Calculated properties

transition-state theory on optB88-vdW//r2SCAN+rVV10 run on OH-terminated amorphous HfO₂ (6.7 OH nm⁻²), reaction O-H* + HfCl4 → O-HfCl3* + HCl at a full inhibitor layer of 1,2-ethanedithiol (bound by ethanedithiol + OH* → C2H5S2* + H2O; 3.3 per nm²), less one molecule per cell,, lateral cell area 1.19 nm², under 10 Pa of gas (remark: not checked against measurements; an unconfirmed saddle; one patch of a glass that a learned potential made; with estimated vibrations) finished: log₁₀ of the net reaction rate per surface site (s⁻¹) at 150 °C, side reactions ignored = 2.5, log₁₀ of the net reaction rate per surface site (s⁻¹) at 250 °C, side reactions ignored = 3.6, log₁₀ of the net reaction rate per surface site (s⁻¹) at 350 °C, side reactions ignored = 3.1
transition-state theory on r2SCAN+rVV10 run on bare Ru(0001) surface, reaction NiCp2 → C10H9Ni* + H* (by C-H scission; NiCp2 = bis(cyclopentadienyl)nickel) at a full inhibitor layer of (dimethylamino)trimethylsilane (bound by SiMe3(NMe2) → SiC5H14N* + ½ H2; 1.9 per nm²), less one molecule per cell,, lateral cell area 1.57 nm², under 10 Pa of gas (remark: not checked against measurements; a higher saddle may lie on the way; with estimated vibrations) finished: log₁₀ of the net reaction rate per surface site (s⁻¹) at 150 °C, side reactions ignored = -1.6, log₁₀ of the net reaction rate per surface site (s⁻¹) at 250 °C, side reactions ignored = 1.2, log₁₀ of the net reaction rate per surface site (s⁻¹) at 350 °C, side reactions ignored = 3.1